Relaxed structures from a DFT study of a free-standing 0.9 nm thick (100) film of HfN (Fm-3m); 4 atomic layers

They can include metastable forms, forms that only their symmetry keeps from distorting, and reference structures, such as a clean host or a free molecule. Many lattices were held, and may come from another functional.

A film (4 Hf and 4 N atoms), relaxed in PBEsol:
8
Lattice="3.1866 0 0 0 3.1866 0 0 0 21.8" pbc="T T F"
N 0 0 7.492
Hf 1.593 1.593 7.644
Hf 0 0 9.806
N 1.593 1.593 9.75
N 0 0 12.05
Hf 1.593 1.593 11.994
Hf 0 0 14.156
N 1.593 1.593 14.308

A film (4 Hf and 4 N atoms), relaxed in r2SCAN:
8
Lattice="3.1866 0 0 0 3.1866 0 0 0 21.8" pbc="T T F"
N 0 0 7.471
Hf 1.593 1.593 7.615
N 1.593 1.593 9.725
Hf 0 0 9.81
Hf 1.593 1.593 11.99
N 0 0 12.075
Hf 0 0 14.185
N 1.593 1.593 14.329
